Crystal & Method & Remark & E$_{m}$ of the substitutional Cu–Ir vacancy pair along [1-10] [eV] & E$_{m}$ of the substitutional Cu–Ir vacancy pair along [11-4] [eV] & Copper interstitial or interstitialcy migration barrier in the [1-10] direction [eV] & Copper interstitial or interstitialcy migration barrier in the [11-4] direction [eV] \\
\hline
GB diffusion of Cu in fcc Ir, Σ9 (221)[1-10] symmetric tilt boundary & RPBE & the same calculation in r2SCAN missed its lab check & 1.34 & 1.52 & 1.09 & 2.84 \\